r2SCAN+rVV10 predicts that GaY4Te3 (No. 65) has a formation energy per atom of -1.4 eV per atom.

r2SCAN+rVV10 gives AuSr2As (No. 166) a formation energy per atom of -1.0 eV per atom.

DFT (r2SCAN) gives Ga3V4Ti2N3 (No. 15) a formation energy per atom of -1.0 eV per atom.

DFT (r2SCAN) gives Ir2Rh5Co (No. 139) a formation energy per atom of 0.0 eV per atom.

DFT (r2SCAN) gives Mg2Zr4CN (P-3m1) a formation energy per atom of -0.8 eV per atom.

r2SCAN+rVV10 gives C33H34BLiN2O6 (No. 1) a formation energy per atom of -0.3 eV per atom.

DFT (r2SCAN) predicts that PtSr2Rb3O6 (No. 12) has a formation energy per atom of -1.7 eV per atom.

DFT (r2SCAN) predicts that Al2Au7Cu2 (No. 12) has a formation energy per atom of -0.2 eV per atom.

DFT (r2SCAN) predicts that AgMg (No. 62) has a formation energy per atom of -0.2 eV per atom. As measured, AgMg (Pm-3m) has a formation enthalpy of -9.2 kcal/mol (298 K).

DFT (r2SCAN) predicts that Ta2Ge (I4/mcm) has a formation energy per atom of -0.3 eV per atom.

DFT (r2SCAN) predicts that Ni2Ca3Ge4 (No. 12) has a formation energy per atom of -0.6 eV per atom.

DFT (r2SCAN) predicts that Al2Pd2Mg (No. 127) has a formation energy per atom of -0.7 eV per atom.

DFT (r2SCAN) gives Pt4EuB (No. 191) a formation energy per atom of -0.8 eV per atom.

DFT (r2SCAN) predicts that BaCu2As2 (P4/nmm) has a formation energy per atom of -0.6 eV per atom.

r2SCAN+rVV10 predicts that NpAc3K3S8 (No. 166) has a formation energy per atom of -2.1 eV per atom.

r2SCAN+rVV10 gives YLiRb2Cl6 (No. 225) a formation energy per atom of -2.5 eV per atom.

r2SCAN+rVV10 gives C12H15BrN2O2 (No. 11) a formation energy per atom of -0.1 eV per atom.

DFT (r2SCAN) predicts that Sc8CP3S4 (No. 166) has a formation energy per atom of -1.8 eV per atom.

r2SCAN+U predicts that copper tungstate (CuWO4) (No. 2) has a formation energy per atom of -1.7 eV per atom. Experimentally, it has a formation enthalpy of -1105 kJ/mol (298 K).

DFT (r2SCAN) predicts that SrCa2Ag (Pnma) has a formation energy per atom of -0.2 eV per atom.

DFT (r2SCAN) gives GaFe6B2 (No. 71) a formation energy per atom of -0.1 eV per atom.

r2SCAN+rVV10 gives Bi2LuLiK2 (No. 72) a formation energy per atom of -0.7 eV per atom.

DFT (r2SCAN) gives Ga2Sc6O (No. 225) a formation energy per atom of -1.0 eV per atom.

DFT (r2SCAN) gives Pd2TiCa (No. 123) a formation energy per atom of -0.6 eV per atom.

DFT (r2SCAN) gives Pt3FeCa2Si4 (No. 115) a formation energy per atom of -0.9 eV per atom.

r2SCAN+rVV10 predicts that NbHTeSe (No. 160) has a formation energy per atom of -0.7 eV per atom.

r2SCAN+U+rVV10 predicts that InAu2CuO6 (No. 15) has a formation energy per atom of -0.7 eV per atom.

r2SCAN+rVV10 gives TaMoTe4 (Pm) a formation energy per atom of -0.3 eV per atom.

r2SCAN+U+rVV10 gives RbAgMnBr6 (P312) a formation energy per atom of -0.9 eV per atom.

r2SCAN+U gives VTiCa2O6 (No. 12) a formation energy per atom of -3.2 eV per atom.

r2SCAN+U predicts that MnCs3F6 (No. 139) has a formation energy per atom of -3.0 eV per atom.

r2SCAN+rVV10 predicts that IrBa6P2I3 (No. 12) has a formation energy per atom of -1.5 eV per atom.